DFT results

compound	system	method	remark	molecular adsorption energy (negative if bound) [eV]
methylated amorphous SiO₂ with 2.8 Si-CH₃/nm² and 1.4 OH/nm² (model of SiOCH)	dichlorodimethylsilane adsorbed, surface cell area 1.45 nm²	rev-vdW-DF2//r2SCAN+rVV10	not checked against measurements; one patch of a glass that a learned potential made; the slab may have a lower form	-0.57